- CuInC2O6 (R-3): DFT (PBEsol) (remark: doubtful: it includes the strain energy of another functional's geometry) formation enthalpy -1.28 eV/atom
- CoNi3Ge2Si2 (Pm), +1.5% uniaxial strain along [001]: r2SCAN+rVV10 DOS within ~0.2 eV of E_F 0.285 states/eV per atom
- InGaAl₂N₄ (indium gallium aluminum nitride) (P4̄2m), at 5 gigapascals: MACE-MPA-0+D3(BJ) (machine-learned potential) volume per atom 11.5 Å3/atom
- ordered Cd₀.₅Zn₀.₅O (Pmn2₁): DFT-LDA (remark: doubtful: it includes the strain energy of another functional's geometry) formation enthalpy -1.38 eV/atom
- Ta₂WMoS₈ (tantalum tungsten molybdenum sulfide) (Pmm2), -2% (010) biaxial strain: r2SCAN+D3(BJ) longest center-to-vertex distance in the S coordination polyhedron 2.446 Å, strain perpendicular to the (010) plane 0.477 %
- ZrReSi (P-62m): DFT (PBEsol) formation enthalpy -0.82 eV/atom
- ordered AlP₀.₅As₀.₅ (R3m), constrained to the Ga₂PAs lattice: HSE06+D3(BJ) calculated lowest direct bandgap 2.996 eV
- Pb₂TiSnO₆ (lead titanium tin oxide) (Pmm2), +0.75% (001) biaxial strain: DFT (PBEsol) calculated lowest direct bandgap 2.119 eV